Within RPBE on rescaled r2SCAN geometries, cleavage through a sheet of interstitial B in the (10-10) plane of TaN (P-6m2) (WC-type structure, 2.95 B per nm² or 1 per 4 primitive cells of the plane, neutral cell, cut between atomic planes 1.70 Å apart, with N outermost on one side and Ta on the other) (remark: not checked against measurements; may be of another magnetic state; the clean faces are a reconstruction, which may need heat to form) is found to have a change in the relaxed work of separation per B atom (its segregation energy from the crystal to the new surface, negative if it embrittles) of -2.61 eV, a relative change in the relaxed work of separation (from the pure crystal's) of -41.5 % and a relaxed work of separation (both faces together) of 1.704 J/m².